DFT results

We ran LAK on r²SCAN geometries on an In atom (bonded to 5 O; 3.91 Å from the defect) at an O vacancy (charge +2; the missing O was bonded to 2 In, 1 Ga and 1 Zn; nearest metals Zn at 2.0 Å, In at 2.3 Å, In at 2.4 Å, Ga at 2.5 Å and Ga at 2.7 Å) in non-crystalline In–Ga–Zn oxide with [In]:[Ga]:[Zn] = 4:2:3 (remark: such values missed their lab check, which had only other elements; a learned potential made the glass) and found that its quadrupole coupling C_Q of ¹¹⁵In is -193 MHz.